- Ti₃GaN₄ (Pm3̄m, no. 221): GFN1-xTB (tight binding) bulk modulus 215 GPa
- ZnZrH₆ (R3̄m, no. 166): PET-OMAD-S (machine-learned potential) bulk modulus 97 GPa
- Ga₃Al₃NP₅ (Pmm2, no. 25): PET-OMAD-S (machine-learned potential) bulk modulus 90 GPa
- Mn₃Pd₂Ni₂ (R3m, no. 160): MACE-MPA-0 (machine-learned potential) (remark: not the ground state) bulk modulus 143 GPa
- zeta′-Au₅Sn: PET-MAD-S 1.6 (machine-learned potential) bulk modulus 109 GPa
- InAlCdO₄ (R3m, no. 160): SevenNet-l3i5 (machine-learned potential) bulk modulus 151 GPa
- MgCdZn₄O₆ (P3m1, no. 156): MACE-MPA-0 (machine-learned potential) bulk modulus 115 GPa
- WN₂ (tungsten dinitride) (P6₃/mmc, no. 194): DFT (PBEsol) bulk modulus 380 GPa
- wurtzite SiGe (P6₃mc, no. 186): DFT (PBE) bulk modulus 74 GPa
- Al₃PAs₂ (I4̄m2, no. 119): PBE+D3(BJ) bulk modulus 78 GPa
- HfTaNb₂Si₈ (Imm2, no. 44): MACE-MPA-0 (machine-learned potential) bulk modulus 173 GPa
- BaWO₃ (Pm3̄m, no. 221): DFT (PBEsol) bulk modulus 209 GPa